Simulation summary

With OFR2, we obtain for Ba3CrN3 (P6_3/m) an electronic DOS in a window of about ±0.4 eV centered on the Fermi energy of 0.189 states/eV per atom.
With MACE-MPA-0 (machine-learned potential), we obtain for Ta2IrNi8 (C2/m) a mean atomic volume of 12.4 Å³/atom.
With HSE12, we obtain for Al substituting for Pt (next to 12 Pt) in Pt7Cu (Fm-3m) (1 in 28) an electronic DOS in a window of about ±0.4 eV centered on the Fermi energy of 0.658 states/eV per atom.
Calculations on BaSn3O4 (P-62c) with GGA-PBEsol yield an E_f of -1.76 eV atom⁻¹.
Calculations on RbK2TiCl6 (R-3) with r²SCAN yield a mean atomic volume of 31.1 Å³/atom.
With r²SCAN, we obtain for Ta5BGe3 (P63/mcm) a lattice parameter a of 7.682 angstrom and a lattice constant c of 5.333 angstrom.
With r²SCAN, we obtain for a (110) slab of MgLa2 (P4/mmm) (d_slab = 5.3 Å) an E_surf of 0.76 J/m^2.
With r²SCAN, we obtain for HfZrMoSi2 (Cmmm) a mean atomic volume of 16.9 Å³/atom.
Calculations on a neutral vacant C site (next to 1 Nb and 5 Ta) in TiTa3NbC5 (Cm) (30-site supercell) with r²SCAN yield an average outward displacement of the defect's nearest neighbors of 0.072 angstrom and a max. displacement of host atoms of 0.080 angstrom.
With PBEsol+D4, we obtain for AuInTe2 (Pccm) (remark: doubtful: it relaxed to a cell whose proportions differ from the given one's by over 8%) an E_f of -0.10 eV atom⁻¹.
With GGA-PBEsol, we obtain for neutral Ru on the vanadium site in VRuCoPt (Pmmm) (32-site supercell) an electronic DOS in a window of about ±0.4 eV centered on the Fermi energy of 0.959 states/eV per atom.
Calculations on a neutral vacant Cu site in ZrNi4Cu (F-43m) (24-site supercell) with HSE yield an electronic DOS in a window of about ±0.4 eV centered on the Fermi energy of 0.469 states/eV per atom.
With optB88-vdW, we obtain for a (10-11) slab of SrMn2F6 (P-31m) (d_slab = 10.5 Å) a net magnetization of 1.11 μB/atom.
Calculations on neutral Te on the Sn site (site 3 of 3) in ZrSn3S7Te (P3m1) (36-atom supercell, elemental reference states) with SevenNet-0 (machine-learned potential) (remark: doubtful: it includes the strain energy of another functional's geometry) yield a formation enthalpy of 1.64 eV.
Calculations on the (100) surface of Hf2Ti2BiSb (I4mm) (4.0 Å film) with r2SCAN+SOC yield an electronic DOS in a window of about ±0.2 eV centered on the Fermi energy of 1.089 states/eV per atom.
Calculations on a (11-20) slab of ordered MgSe0.5Te0.5 (R3m) (d_slab = 15.3 Å) with GGA-PBEsol yield a conduction band minimum below the vacuum level of 3.63 eV.
Calculations on a thin film exposing the (100) face of MnPd2Ga (~8 Å thick ({110} of the parent tetragonal lattice), outermost Ga replaced by Al) with HSE (remark: doubtful) yield an electronic DOS in a window of about ±0.2 eV centered on the Fermi energy of 0.309 states/eV per atom and a spin polarisation of the electronic states near the Fermi level of -6.51 %.
Calculations on Bi2S2Te (Fmmm) with r²SCAN yield a mean atomic volume of 27.9 Å³/atom.
Calculations on a (010) slab of YWB4 (Pbam) (d_slab = 5.8 Å) with GGA-PBEsol yield an E_surf of 2.82 J/m^2.
Calculations on TaSn4Se10 (P-3m1) with DFT-LDA yield an electronic DOS in a window of about ±0.4 eV centered on the Fermi energy of 0.210 states/eV per atom.
Calculations on Ge substituting for Si in Rh4NiSi2 (R-3m) (1 in 8) with HSE (remark: doubtful: it includes the strain energy of another functional's geometry) yield a substitution energy E_sub of 0.82 eV.
Calculations on a (100) slab of Ti4Nb4Zn (I4/mmm) (d_slab = 14.0 Å) with BEEF-vdW (remark: doubtful: it includes the strain energy of another functional's geometry) yield an E_surf of 2.16 J/m^2.
With r²SCAN, we obtain for the (010) surface of Sc7Co2Se2 (Imm2) (6.9 Å film) a vacuum work function of 3.92 eV.
With MACE-MPA-0 (machine-learned potential), we obtain for a neutral vacant Si site in Ge5Si2C (Cmm2) (32-atom supercell, elemental reference states) a formation enthalpy of 1.35 eV.